r2SCAN run on Ga4SnSb2Te in I-42m, No. 121 finished: hole mass (harmonic mean over directions) = 0.073 m_e
TPSS run on Rb2Mg2PSb in P4mm, No. 99 (remark: doubtful) finished: hole mass (harmonic mean over directions) = 0.568 m_e
r2SCAN run on Cd4S2SeTe in P3m1, No. 156 finished: hole mass (harmonic mean over directions) = 0.282 m_e
vdW-DF2 run on KBeP in P-6m2, No. 187 finished: hole mass (harmonic mean over directions) = 0.497 m_e, shear modulus (Hill average) = 33.78 GPa, Young's modulus (Hill average) = 81.00 GPa, elastic constant C11 = 130.0 GPa, elastic constant C12 = 26.85 GPa
r2SCAN run on CsBaP in P4/nmm (remark: doubtful) finished: hole mass (harmonic mean over directions) = 1.248 m_e
r2SCAN run on AgTlGeBr6 in P312, No. 149 finished: hole mass (harmonic mean over directions) = 1.000 m_e
r²SCAN+D3(BJ) run on RbBaCO3F in P-6m2, No. 187 (remark: doubtful) finished: hole mass (harmonic mean over directions) = 5.491 m_e
r2SCAN run on RbSnH in P21/m, No. 11 finished: hole mass (harmonic mean over directions) = 0.722 m_e